| crystal | space group | method | result |
|---|---|---|---|
| Pb3Zn3WO14P2 | P321 | DFT-r2SCAN | energy above hull 0.0 meV/atom; cohesive energy 4.94 eV/atom; density 6.76 g/cm³; formation energy with spin-orbit coupling -1.968 eV/atom |
| Sr2Cu2SeSF2 | P4mm | DFT-r2SCAN | energy above hull 2 meV/atom; cohesive energy 4.61 eV/atom; density 5.36 g/cm³ |